Simulation summary

Y6C2PS3 [C2/m]
functional: DFT-r2SCAN
imaginary part of the interband dielectric function at 3 eV: 5.2
imaginary part of the interband dielectric function at 5 eV: 6.6

Co28Al [I-43m]
functional: r2SCAN + SOC
m_orb(Al) for M ∥ a: -0.003 Bohr magnetons

CsNa2SbO4 [I-42m]
functional: DFT-r2SCAN
zz component of the Cs electric-field-gradient tensor in its principal axis system: -1.88 ×10²¹ V/m²
η of the EFG at Cs: 0.00
Cs quadrupolar coupling magnitude: 0.156 MHz
maximum cesium nuclear quadrupole resonance (NQR) frequency: 0.033 MHz
zz component of the Na electric-field-gradient tensor in its principal axis system: 1.61 ×10²¹ V/m²
η of the EFG at Na: 0.00

La4AsSe3 [I4/mmm]
functional: r2SCAN+rVV10
bare intraband plasma frequency ħω_p: 4.75 eV
lowest bare plasma energy over all polarisations: 4.51 eV
lowest plasmon energy: 1.77 eV
width of the transparent region above the plasmon frequency: 0.00 eV
fraction of incident sunlight absorbed by an opaque specimen: 52 %
daylight transmittance of a 10 nm film: 70 %

C2H7NO3S [P21/c]
functional: r2SCAN + SOC
spin-orbit-induced spin splitting in the valence band: 0.00 meV
valence-band spin-splitting strength α_v: 0.00 eV Å
spin-orbit-induced spin splitting in the conduction band: 0.00 meV
CB spin-splitting coefficient α: 0.00 eV Å

Cu2PdGe [I-4m2]
functional: DFT-r2SCAN
reflectance at a wavelength of 450 nm: 53 %
reflectance at a wavelength of 550 nm: 55 %
reflectance at a wavelength of 633 nm: 59 %
reflectance at a wavelength of 650 nm: 60 %

Bi3Te4 [Cmmm]
functional: r2SCAN+rVV10
shear modulus of elasticity: 14.5 GPa
elastic modulus: 38.7 GPa
Poisson coefficient: 0.33
theoretical density: 7.56 g cm⁻³
incompressibility K: 38.2 GPa
universal anisotropy factor A_U: 5.6

La2PdCu2 [C2/m]
functional: DFT-r2SCAN
lanthanum 5d occupation number per atom: 2.2
centroid of the occupied La 5d PDOS (E_F = 0): -2.09 eV
lanthanum 4f occupation number per atom: 0.2
centroid of the occupied La 4f PDOS (E_F = 0): -2.06 eV
palladium 4d occupation number per atom: 9.3
centroid of the occupied Pd 4d PDOS (E_F = 0): -3.46 eV

Ba8InSn2 [C2/m]
functional: DFT-r2SCAN
average Bader charge of Ba: 0.87 e
average Bader charge of In: -2.45 e
average Bader charge of Sn: -2.27 e

La6AlSb2 [P-62m], Sb-121 Mossbauer data
functional: r2SCAN+rVV10
isomer shift at Sb nuclei (InSb standard): 1.35 mm/s
Sb quadrupole coupling constant: -1.17 mm/s
zz component of the Sb electric-field-gradient tensor in its principal axis system: 2.66 ×10²¹ V/m²
η of the EFG at Sb: 0.00

MnAsTe4 [P2/m]
functional: r2SCAN+rVV10
As quadrupolar coupling magnitude: 23.5 MHz
maximum arsenic nuclear quadrupole resonance (NQR) frequency: 13.3 MHz

Cs3Cd2GeCl9 [P-3m1]
functional: r2SCAN + SOC
spin-orbit-induced spin splitting in the valence band: 0.00 meV
valence-band spin-splitting strength α_v: 0.00 eV Å
spin-orbit-induced spin splitting in the conduction band: 0.00 meV
CB spin-splitting coefficient α: 0.00 eV Å

TaRuIrGa [I-4m2]
functional: DFT-r2SCAN
remark: metallic, and in good metals electrons carry most of the heat
Pugh's ductility index (B/G): 2.40
compressional wave velocity: 5.22 km s⁻¹
transverse speed of sound: 2.70 km s⁻¹
Debye sound velocity v_D: 3.02 km s⁻¹
θ_D: 366 K
minimum lattice thermal conductivity: 0.98 W/(m K)

Y2Co15Ni2 [R-3m]
functional: DFT-r2SCAN
yttrium 4d occupation number per atom: 2.4
centroid of the occupied Y 4d PDOS (E_F = 0): -2.79 eV
cobalt 3d occupation number per atom: 7.7
centroid of the occupied Co 3d PDOS (E_F = 0): -2.90 eV
nickel 3d occupation number per atom: 8.9
centroid of the occupied Ni 3d PDOS (E_F = 0): -2.08 eV

C6H10Cl2N2O [P-1]
functional: r2SCAN+rVV10
calculated E_gap: 3.77 eV

La4AgIn [P4/mmm]
functional: DFT-r2SCAN
zz component of the Ag electric-field-gradient tensor in its principal axis system: -4.50 ×10²¹ V/m²
η of the EFG at Ag: 0.00
zz component of the In electric-field-gradient tensor in its principal axis system: -6.37 ×10²¹ V/m²
η of the EFG at In: 0.00
In quadrupolar coupling magnitude: 119 MHz
maximum indium nuclear quadrupole resonance (NQR) frequency: 19.8 MHz